Simulation summary

According to rev-vdW-DF2//r2SCAN+rVV10, the reaction O(g) → O(surface) on ZrN(100) slab, initially bare, with O surface coverage of 28.6 atoms per square nanometre (0.84 nm² cell) (remark: not checked against measurements; a rebuilt layer, which a real surface needn't reach; the slab may be too thin) has a mean reaction energy (from zero up to this coverage) of -6.25 eV. At the r2SCAN+rVV10 level, the reaction N(surface) + 3 HF(g) → 3 F(surface) + NH3(g) on GaN(101̄0) bearing one F on each top Ga and one H on each top N, with 1.0 × 10¹⁴ N cm⁻² replaced by 3 F each (0.99 nm² cell) (remark: not checked against measurements; a rebuilt layer, which a real surface needn't reach) shows a mean reaction energy (from zero up to this coverage) of -1.01 eV. According to rev-vdW-DF2//r2SCAN+rVV10, the reaction H(g) → H(surface) on Ge(111) bearing one H per top Ge atom, following adsorption of 1.6 H per nm² (1.25 nm² cell) (remark: r2SCAN+rVV10 missed its lab check on metals; a rebuilt layer, which a real surface needn't reach) has a mean reaction energy (from zero up to this coverage) of -2.03 eV. According to rev-vdW-DF2//r2SCAN+rVV10, the reaction O(surface) + Br2(g) → 2 Br(surface) + 1/2 O2(g) on bare hexagonal La₂O₃(0001) after exchange of 0.8 O/nm², each for 2 Br (1.20 nm² cell) (remark: not checked against measurements) has a mean reaction energy (from zero up to this coverage) of -0.88 eV.